Computed values

According to PET-OMat-S (machine-learned potential), SrPdZnGe2 (strontium palladium zinc germanide) (I-4m2, #119) has a lowest optical-branch frequency at the BZ center (negative for an imaginary mode) of 45.39 1/cm.
At the PET-MAD-S 1.6 (machine-learned potential) level, GePb3Si6 (R3m, #160) shows a lowest optical-branch frequency at the BZ center (negative for an imaginary mode) of 29.49 1/cm.
At the PET-OMat-S (machine-learned potential) level, 3R-copper indium oxide (-0.5% biaxial strain in the (10-10) plane) shows a lowest optical-branch frequency at the BZ center (negative for an imaginary mode) of 125.7 1/cm.
According to PET-OMat-S (machine-learned potential), Ta3NbC4 (tantalum niobium carbide) (C2/m, #12) has a lowest optical-branch frequency at the BZ center (negative for an imaginary mode) of 84.11 1/cm.
According to DFT-PBEsol, AlBNP (P3m1, #156) has a lowest optical-branch frequency at the BZ center (negative for an imaginary mode) of 90.51 1/cm.
At the DFT-PBEsol level, CuAu-ordered AsGa2P (P-4m2, #115) (+0.5% uniaxial strain along [001]) shows a lowest optical-branch frequency at the BZ center (negative for an imaginary mode) of 85.35 1/cm.
Experimentally, unstrained CdCl2 (R-3m) has a refractive index of 1.85 (at 589 nm, middle principal value). According to DFT-PBEsol, cadmium chloride (Pnnm, #58) (on the lattice of CaCl2) has a lowest optical-branch frequency at the BZ center (negative for an imaginary mode) of 39.86 1/cm, a direction-averaged optical dielectric constant of 3.822 and a n∞ (orientational average) of 1.955.
At the MACE-MPA-0 (machine-learned potential) level, La3GaN4 (lanthanum gallium nitride) (Pm-3m, #221) shows a lowest optical-branch frequency at the BZ center (negative for an imaginary mode) of -296.2 1/cm.
At the PBE+D3 level, Al2PSb (R3m) (at 1 GPa) shows a lowest optical-branch frequency at the BZ center (negative for an imaginary mode) of 70.03 1/cm.
At the SevenNet-0 (machine-learned potential) level, Mo5B6 (Cmmm) shows a lowest optical-branch frequency at the BZ center (negative for an imaginary mode) of 45.97 1/cm.
At the DFT (LDA) level, 3R-molybdenum disulfide (+1.5% biaxial strain in the (0001) plane) shows a lowest optical-branch frequency at the BZ center (negative for an imaginary mode) of 290.6 1/cm.
At the Stillinger-Weber (force field) level, gallium nitride (+3.6% biaxial strain in the (0001) plane) shows a lowest optical-branch frequency at the BZ center (negative for an imaginary mode) of 168.5 1/cm.
According to r2SCAN+D3(BJ), Ba6GaN5 (barium gallium nitride) (P6_3/mcm, #193) has a lowest optical-branch frequency at the BZ center (negative for an imaginary mode) of 29.46 1/cm.
According to MACE-MPA-0 (machine-learned potential), Cd4Zn2S3Se3 (P-3m1) has a lowest optical-branch frequency at the BZ center (negative for an imaginary mode) of -105.8 1/cm.
According to SevenNet-0+D3(BJ) (machine-learned potential), Pb2HfTiO6 (lead hafnium titanium oxide) (P2_1/c, #14) has a lowest optical-branch frequency at the BZ center (negative for an imaginary mode) of -175.6 1/cm.
According to PET-MAD-S 1.6+D3(BJ) (machine-learned potential), tetradymite-type Sb2SeTe2 (R-3m) (+2.4% uniaxial strain along [0001]) has a lowest optical-branch frequency at the BZ center (negative for an imaginary mode) of 43.19 1/cm.
According to GFN1-xTB (tight binding), NbW3Se8 (niobium tungsten selenide) (Pmm2, #25) has a lowest optical-branch frequency at the BZ center (negative for an imaginary mode) of 20.53 1/cm.
According to PET-MAD-S 1.6+D3(BJ) (machine-learned potential), Ga4TeSe2S (R3m) has a lowest optical-branch frequency at the BZ center (negative for an imaginary mode) of 19.11 1/cm.
At the DFT-PBEsol level, Ga2BP3 (Imm2) shows a lowest optical-branch frequency at the BZ center (negative for an imaginary mode) of 102.6 1/cm.
According to DFT-PBEsol, NaThCuS3 (sodium thorium copper sulfide) (Cmcm, #63) has a lowest optical-branch frequency at the BZ center (negative for an imaginary mode) of 43.66 1/cm, a direction-averaged optical dielectric constant of 6.385 and a n∞ (orientational average) of 2.527.
According to SevenNet-0 (machine-learned potential), AsBiGa2 (P-4m2, #115) (-2.25% biaxial strain in the (110) plane, other dimensions held) has a lowest optical-branch frequency at the BZ center (negative for an imaginary mode) of 56.05 1/cm.
At the SevenNet-l3i5 (machine-learned potential) level, VTi2Si6 (Fmmm) shows a lowest optical-branch frequency at the BZ center (negative for an imaginary mode) of 50.74 1/cm.
According to EAM (force field), TaCoTi intermetallic (P3m1, #156) has a lowest optical-branch frequency at the BZ center (negative for an imaginary mode) of 70.52 1/cm.
According to MACE-MPA-0+D3(BJ) (machine-learned potential), 1T-tin diselenide (P-3m1, #164) (-1.5% biaxial strain in the (0001) plane) has a lowest optical-branch frequency at the BZ center (negative for an imaginary mode) of 118.4 1/cm.
At the DFT-PBE level, titanium nitride (+3.6% shear strain between [110] and [001]) shows a lowest optical-branch frequency at the BZ center (negative for an imaginary mode) of 499.0 1/cm.
At the MACE-MPA-0 (machine-learned potential) level, Ge3P8Sn3 (R-3m, #166) shows a lowest optical-branch frequency at the BZ center (negative for an imaginary mode) of -25.94 1/cm.
According to PET-OMat-S (machine-learned potential), YSc2GaN4 (yttrium scandium gallium nitride) (I-4m2, #119) has a lowest optical-branch frequency at the BZ center (negative for an imaginary mode) of -154.8 1/cm.
When unstrained MgSe (phase not stated) is measured, the refractive index is 2.48 (at 589 nm). When unstrained MgSe (rock-salt, Fm-3m) is measured, the electronic permittivity is 5.95. According to DFT-PBE, MgSe (P63mc) (on the lattice of MgS) has a lowest optical-branch frequency at the BZ center (negative for an imaginary mode) of 22.74 1/cm, a direction-averaged optical dielectric constant of 4.671, a n∞ (orientational average) of 2.161 and an extraordinary minus ordinary refractive index of 0.014.
According to DFT-PBEsol, GeSiTiV (Pm, #6) has a lowest optical-branch frequency at the BZ center (negative for an imaginary mode) of 70.87 1/cm.
According to PET-MAD-S 1.6 (machine-learned potential), Cd6S2SeTe3 (Cm, #8) has a lowest optical-branch frequency at the BZ center (negative for an imaginary mode) of 26.81 1/cm.
At the MACE-MPA-0 (machine-learned potential) level, SbAlP2 (R3m) shows a lowest optical-branch frequency at the BZ center (negative for an imaginary mode) of 31.81 1/cm.
At the DFT-PBE level, ScIn2GaO6 (P-6m2) shows a lowest optical-branch frequency at the BZ center (negative for an imaginary mode) of 75.25 1/cm, a direction-averaged optical dielectric constant of 4.675 and a n∞ (orientational average) of 2.162.